Formula; System; Theory; Shortest bond from adsorbate As to surface Ir [Å]; Largest Δd(As-H) on adsorption [Å]
AsH3 on Ir(111) precovered with 0.25 ML O in fcc sites, (2×2) cell; coverage 0.98 per nm², intact; r2SCAN+rVV10; 2.38; -0.015